Compound; Space group; Method; Result
Cs2CoS2F; #164; r2SCAN+rVV10; hole effective mass mh* harmonically averaged over directions 2.506 m₀
Sc2Ti4O11; C2/m; AM05; hole effective mass mh* harmonically averaged over directions 2.052 m₀
InScAl3N5; #160; MACE-MPA-0 (machine-learned potential); mean atomic volume 12.5 Å^3/atom
K2NaLiZn2Te4; #21; PBEsol; "one-third of the trace of the high-frequency dielectric tensor 6.473; directionally averaged long-wavelength refractive index 2.544"